Simulation summary

| Formula | Space group | System | Method | Remark | Result |
|---|---|---|---|---|---|
| MoW₂N₃ | R32 | neutral N vacancy (V_{N}), 24-atom cell | GGA-PBE | - | DOS near EF (about ±0.4 eV) 0.460 states/eV per atom |
| Sc₂GaN₃ | P3̄m1 | - | LAK | - | theoretical minimum vertical band gap 2.629 eV |
| ScAg₂(001) surface | I4/mmm | 13.5 Å film | GGA-PBEsol | - | DOS near EF (about ±0.2 eV) 0.788 states/eV per atom |
| InGaP₂(100) surface | Pmn2₁ | 10.0 Å film | GGA-PBEsol | - | surface energy σ 0.74 J m-2 |
| Mo₄SSe₇ | Cm | - | r2SCAN+rVV10 | - | electron band mass 0.63 m₀ |
| Bi4Se3SI4 | Pm | - | AM05 | doubtful: it relaxed to a cell whose proportions differ from the given one's by over 8% | reciprocal of the direction-averaged inverse hole effective mass 1.211 m₀; ΔE_mix vs. Pnma BiSI and Pnma BiSeI 1.064 meV/atom |
| MgCdS₂(112̄0) surface | P3m1 | 4.0 Å film | HSE06@PBE | - | electron affinity 3.15 eV |
| Al4P2AsSb | R3m | (11-20) surface, 8.1 Å film | revPBE | doubtful: it includes the strain energy of another functional's geometry | surface energy σ 0.58 J m-2 |